DFT results

formula; symmetry; functional; lowest optical phonon at the zone centre (negative if imaginary) [cm⁻¹]
ordered InP₀.₅As₀.₅; P-4m2, no. 115; optB88-vdW; 45.77
GaZn₃In₄Zr₈; I4/mmm, no. 139; PET-OMat-S (machine-learned potential); 76.51
SnCd₂PbSe₄; Pmmm, no. 47; SevenNet-l3i5 (machine-learned potential); -34.77
AlCuSiO₄; I-4, no. 82; DFT-PBEsol; 57.51